Computed values

1. wurtzite AlN (space group P63mc), Ti on Al's site next to Zr on Al's site, charge +1, spin 1/2, about Cs symmetry, nucleus: Al with 4 N at 1.87 to 1.90 Å, 2.96 Å from the atom with the most spin, mean of 2 alike: PBEsol on HSE06 geometries (remark: the isotropic part lacks core polarization) a$_{iso}$(²⁷Al) 3.49 MHz, ²⁷Al anisotropic hyperfine constant b (A∥ = a + 2b) 0.50 MHz